Simulation summary

Interstitial O in α-AlF3 (space group R-3c) was studied in DFT-HSE06, where its distance from the O atom to its nearest neighbour, F (charge +1) equals 1.29 Å, its distance from the O atom to its nearest neighbour, F (charge 0) equals 1.40 Å and its distance from the O atom to its nearest neighbour, Al (charge -1) equals 1.73 Å.